With r2SCAN meta-GGA, we obtain for the (110) facet of ZrPbF6 (C2/m) an E_surf of 0.39 J/m2.

Calculations on the (11-20) facet of Fe2Ti3Si3 (P63/mcm) with r2SCAN meta-GGA yield an E_surf of 2.24 J/m2.

With r2SCAN meta-GGA, we obtain for the (10-10) facet of AlNi8Lu3 (P63/mmc) (NSP calculation) an E_surf of 1.84 J/m2.

Calculations on the (100) surface of Li4Mo3O8 (C2) with r²SCAN+U+rVV10 yield an E_surf of 1.01 J/m2.

With r2SCAN meta-GGA, we obtain for the (112) facet of Fe6SiB2 (Immm) an E_surf of 2.31 J/m2.

With r2SCAN meta-GGA, we obtain for the (100) facet of PbCaSr (Pnma) an E_surf of 0.62 J/m2.

With r2SCAN meta-GGA, we obtain for the (10-12) facet of BiMg2N (P63/mmc) (remark: perhaps lowered by a distortion) an E_surf of 0.80 J/m2.

With RPBE, we obtain for the (211) surface of Fe3Co (P4/mmm) an E_surf of 2.34 J/m2.

With r²SCAN+rVV10, we obtain for the (10-1) facet of ScY5N6 (C2/m) an E_surf of 1.33 J/m2.

With r²SCAN+rVV10, we obtain for the (011) facet of NaCs3Te4 (Immm) (remark: may be polar) an E_surf of 0.27 J/m2.

With r2SCAN meta-GGA, we obtain for the (010) facet of Al13Mn2 (P-1) an E_surf of 1.06 J/m2.

Calculations on the (10-1) facet of Ga5Fe6 (C2/m) with r2SCAN meta-GGA yield an E_surf of 1.65 J/m2.

Calculations on the (10-4) facet of AlSmGe2O7 (P21/c) with r2SCAN meta-GGA yield an E_surf of 1.15 J/m2.

Calculations on the (110) facet of Zn3HgTe4 (P-43m) with r²SCAN+rVV10 yield an E_surf of 0.38 J/m2.

Calculations on the (103) facet of Sn2Cu2La (P4/nmm) with r2SCAN meta-GGA yield an E_surf of 1.00 J/m2.

Calculations on the (203) facet of LiGe2Te3 (Pnma) with r²SCAN+rVV10 (remark: perhaps lowered by a distortion) yield an E_surf of 0.35 J/m2.